Simulation summary

ωB97M-V//ωB97X-D3(BJ) run on gaseous Hf(NMe2)3(OAc), name: (acetato)tris(dimethylamido)hafnium finished: energy of the relaxed cation relative to the cation at the neutral geometry = -0.78 eV